Rh6In3BiS4 (P2/m, No. 10) by hybrid DFT (HSE06) => theoretical density 8.61 g/cm3, signed distance to the hull of all other phases (positive above) -30 meV atom⁻¹
Ti16Ru15Sb (Fm-3m, No. 225), (110) face by DFT (PBEsol) => surface energy γ 2.54 J m⁻²